Compound  Symmetry  measured  Method  Result
AsY$_2$Zn  Amm2, no. 38  -  r²SCAN  bulk modulus B 78 GPa
F$_6$GaSr  R-3m, no. 166  -  r²SCAN  μ$_{0M}$ 0.12 T; DOS spin polarization at E$_F$ -100 %
Pd$_4$Si  P4/nbm, no. 125  Pd4Si (triclinic, P-1): density = 10.67 g/cm³ (calculated from X-ray cell); Pd4Si (amorphous): shear modulus = 35.5 GPa (293 K), Young's modulus = 87.9 GPa (298 K, pulse-echo), Poisson's ratio = 0.4, bulk modulus = 182 GPa (298 K, derived from measured elastic constants)  r²SCAN  elastic shear modulus 39.1 GPa; Young's modulus E 109 GPa; transverse contraction ratio 0.39; ρ$_{calc}$ 10 g/cm³; bulk modulus B 170 GPa; A^U 0.83
BiO$_6$Rb$_3$Sr$_2$  C2/m, no. 12  -  r²SCAN with spin–orbit coupling  spin splitting of the valence band 0.00 meV; coefficient α of the SOC-induced valence-band spin splitting 0.00 eV Å; spin splitting of the conduction band 0.00 meV; spin-splitting coefficient α$_{CB}$ 0.00 eV Å